O-covered Ni monolayer on Ni/Co(0001) under a strain of +3% / the mean of r2SCAN and BEEF-vdW / O chemisorption energy at 1/4 ML: -2.59 eV / differential O adsorption energy from 1/4 to 1/2 ML: -1.72 eV / adsorption energy E_ads of the O added between 1/2 and 1 ML: -0.31 eV / energy to exchange the top two layers with adsorbed oxygen: 0.00 eV per atom
O-covered Ir(111) under a strain of +1.3% / r2SCAN (VASP, free layers: 2, k points: 18, layers: 4) / O chemisorption energy at 1/4 ML: -1.83 eV / change in surface work function upon adsorption of 1/4 ML: 0.09 eV